crystal & space group & case & theory & result \\
\hline
tetragonal RbGeO & I4/mmm & - & PBEsol & near-Fermi-level density of states (DOS, window half-width ≈ 0.2 eV) 0.179 states/eV per atom \\
tetragonal NiCo4Ir3 & P4mm & - & PBEsol & near-Fermi-level density of states (DOS, window half-width ≈ 0.2 eV) 1.327 states/eV per atom; electron spin polarization in an energy window around E_F -16.80 %; maximum local spin moment 1.658 μB; orbital moment of the most magnetic element 0.058 μB \\
rhombohedral Al3RhMg2 & R-3m & at 10 GPa & r2SCAN+SOC & near-Fermi-level density of states (DOS, window half-width ≈ 0.2 eV) 0.274 states/eV per atom \\
rhombohedral VTe2 & R3m & at 0.5 GPa & rev-vdW-DF2 & near-Fermi-level density of states (DOS, window half-width ≈ 0.2 eV) 0.505 states/eV per atom; average band velocity magnitude at E_F 2.464 10⁵ m/s; electron spin polarization in an energy window around E_F -47.57 %; maximum local spin moment 0.826 μB \\